Calculated properties

formula & space group & theory & result \\
\hline
Cu$_{7}$Sn & Fm-3m, cubic & SevenNet-0 (machine-learned potential) & G$_{H}$ 29.83 GPa; Hill-averaged Young's modulus 82.33 GPa; C$_{11}$ 136.8 GPa; C$_{12}$ 103.2 GPa; C$_{44}$ 43.79 GPa; Poisson's ratio ν$_{H}$ in the Hill approximation 0.380 \\
CBrN & R3m, rhombohedral & PET-MAD-S 1.6+D3(BJ) (machine-learned potential) & G$_{H}$ 5.82 GPa; Hill-averaged Young's modulus 15.04 GPa; C$_{11}$ 12.46 GPa; C$_{12}$ 5.74 GPa; C$_{13}$ 1.04 GPa; C$_{33}$ 99.21 GPa \\
Au$_{7}$Al & Fm-3m, cubic & PET-OMat-S (machine-learned potential) & G$_{H}$ 14.59 GPa; Hill-averaged Young's modulus 42.28 GPa; C$_{11}$ 145.4 GPa; C$_{12}$ 133.3 GPa; C$_{44}$ 25.96 GPa; Poisson's ratio ν$_{H}$ in the Hill approximation 0.449 \\
MnPt$_{7}$ & Cmmm, orthorhombic & PET-OMat-S (machine-learned potential) & G$_{H}$ 58.59 GPa; Hill-averaged Young's modulus 159.5 GPa; Poisson's ratio ν$_{H}$ in the Hill approximation 0.361; polycrystalline longitudinal sound velocity 3.753 km/s; transverse elastic wave velocity in the polycrystal 1.748 km/s; Debye temperature Θ$_{D}$ from the average sound velocity 235.7 K \\